Compound & Space group & Case & Functional & Remark & Result \\
\hline
orthorhombic Ga$_2$B$_2$N$_3$Sb & Amm2, #38 & at the lattice parameters of Al$_2$B$_2$N$_3$Sb & PBE & - & density of states within about 0.2 eV of the Fermi level 0.227 states/eV per atom \\
tetragonal TiAg & P4/nmm, #129 & at the lattice parameters of TiCu & EAM (force field) & without LO-TO splitting & top optical phonon 324 cm-1 \\
Ti6AlSiC4 & P-6m2 & +1% uniaxial strain along [1-100] & PET-OMat-S (machine-learned potential) & - & volume 12.5 Å³/atom \\
monoclinic ZrTi$_3$Ge$_4$Si$_4$ & C2, #5 & uniaxial strain ε = -0.5% along [001] & PET-MAD-S 1.6 (machine-learned potential) & - & volume 15.5 Å³/atom \\